DFT results

compound & symmetry & system & method & remark & result \\
\hline
LaYSb & P4/nmm & - & HISS & - & near-Fermi-level density of states (DOS, window half-width ≈ 0.4 eV) 0.615 states/eV per atom \\
tetragonal Ta3Pt4 & I4/mmm, no. 139 & - & r²SCAN & - & cell volume per atom 16.5 Å³/atom \\
monoclinic Pt2Cu5 & C2/c, no. 15 & (001) surface plane, 6.8 Å thick film & HSE & - & near-Fermi-level density of states (DOS, window half-width ≈ 0.2 eV) 0.247 states/eV per atom \\
triclinic AlPTe2Se2 & P1, no. 1 & - & vdW-DF3-opt1 & doubtful: it relaxed to a cell whose proportions differ from the given one's by over 8% & cell volume per atom 28.3 Å³/atom \\
monoclinic Sr2Ni2Pd4Sn & C2, no. 5 & - & HSE & - & near-Fermi-level density of states (DOS, window half-width ≈ 0.4 eV) 0.282 states/eV per atom; mixing energy relative to Sr2Pd6Sn and Sr2Ni6Sn in the C2/m structure 17.77 meV atom⁻¹ \\
rhombohedral Hf2RhAl3 & R-3m, no. 166 & Fe replacing Rh, substituted fraction x = 1/4 & HSE & - & near-Fermi-level density of states (DOS, window half-width ≈ 0.4 eV) 0.516 states/eV per atom; spin polarization around the Fermi energy 1.13 %; M_tot per cell 2.035 Bohr magnetons; maximum atom-resolved spin moment 3.084 Bohr magnetons \\
Y4PdCu2Zn & - & (11-20)-oriented film, approximately 7 Å thick, {110} in cubic notation, with lithium replacing the outermost copper & LDA & - & magnetic moment per atom 0.00 μ_B/atom \\
MgZn2Se2Te & Imm2 & (100) surface, 6.2 Å film & HSE & - & valence band maximum below the vacuum level 6.21 eV \\
monoclinic Sc2CrF8 & C2/m, no. 12 & (110) surface plane, 5.1 Å thick film & r²SCAN & - & valence band maximum below the vacuum level 5.91 eV \\
tetragonal HfPtPd2 & P4/mmm, no. 123 & - & r²SCAN & - & formation energy per atom -0.99 eV atom⁻¹ \\
Mg3Hf2TiN6 & - & (100) film, about 13 Å thick (on the ordered crystal's own axes), with Ca for the outermost Mg & GGA-PBEsol & - & valence band maximum below the vacuum level 2.83 eV \\
BaAuZn2Si & I4mm & (100) surface, 8.8 Å film & HSE & doubtful: it includes the strain energy of another functional's geometry & surface formation energy 0.77 J m-2 \\
hexagonal Zr6SnBi2 & P-62m, no. 189 & (10-10) surface plane, 20.0 Å thick film & HSE & - & near-Fermi-level density of states (DOS, window half-width ≈ 0.2 eV) 0.506 states/eV per atom \\
tetragonal Pd7SnP2Te2 & I4/mmm, no. 139 & As replacing Te, substituted fraction x = 1/4 & LDA & doubtful: the average over energy may be far from the value at the Fermi level itself, and can even change the other way & near-Fermi-level density of states (DOS, window half-width ≈ 0.4 eV) 0.386 states/eV per atom \\
trigonal Cs2LiMnH6 & P-3, no. 147 & neutral interstitial Mn, 30-atom supercell, referenced to the pure elements & AM05 & - & formation energy E_f 2.10 eV \\
PdPt2Ni5 & Cmmm & - & PBEsol+DMFT & - & max. long-lived d moment (PM state) 0.357 Bohr magnetons; maximum equal-time d-shell moment 1.060 Bohr magnetons; QP mass enhancement 1.952 \\